DFT results

HfSb (P2₁3, cubic) by r2SCAN+SOC => D(E) averaged from about 0.4 eV below to about 0.4 eV above E_F 0.388 states/eV per atom
Ti2IrRhNi2Al2 (P-4m2), neutral Al vacancy, 32-atom cell by HSE06 => D(E) averaged from about 0.4 eV below to about 0.4 eV above E_F 0.531 states/eV per atom
InGa₅N₅Sb (P3m1, trigonal), neutral Ga vacancy (site 5 of 5), 36-atom cell by LDA => D(E) averaged from about 0.4 eV below to about 0.4 eV above E_F 0.155 states/eV per atom
Co₁₉PdB₈P₄ (C2/m, monoclinic) by HSE06 => D(E) averaged from about 0.4 eV below to about 0.4 eV above E_F 0.180 states/eV per atom, near-E_F spin polarization 5.32 %, maximum spin magnetic moment on a single atom 1.687 μ_B
InCu2Ga (P4/mmm) by r²SCAN => D(E) averaged from about 0.4 eV below to about 0.4 eV above E_F 0.301 states/eV per atom
Y3CuAg2Al3 (P-62m) by LDA => D(E) averaged from about 0.4 eV below to about 0.4 eV above E_F 0.567 states/eV per atom
Mo₃B₂ (P4/mbm, tetragonal), Pt-on-Mo substitution (12-fold site), 1 in 18 by rMS-RPBEl => D(E) averaged from about 0.4 eV below to about 0.4 eV above E_F 0.473 states/eV per atom
CaSc2Pt3 (P4/mmm), Cd substituting for Ca, 1 in 4 by PBEsol => D(E) averaged from about 0.4 eV below to about 0.4 eV above E_F 0.478 states/eV per atom
AuAg₂SiSe₄ (I-42m, tetragonal) by BLYP => D(E) averaged from about 0.4 eV below to about 0.4 eV above E_F 0.482 states/eV per atom
Ta₅Al₃ (Cmmm, orthorhombic) by r²SCAN => D(E) averaged from about 0.4 eV below to about 0.4 eV above E_F 0.556 states/eV per atom
Pt₃TeS₃Se₂ (P3m1, trigonal), P-on-S substitution (site 1 of 3), 1 in 12 by rVV10 => D(E) averaged from about 0.4 eV below to about 0.4 eV above E_F 0.265 states/eV per atom
WV₂O₆ (P4₂/mnm, tetragonal), N-on-O substitution (site 2 of 2), 8.33% N by OFR2 => D(E) averaged from about 0.4 eV below to about 0.4 eV above E_F 0.408 states/eV per atom, near-E_F spin polarization 95.79 %, net spin magnetisation per cell 7 μ_B, maximum spin magnetic moment on a single atom 1.683 μ_B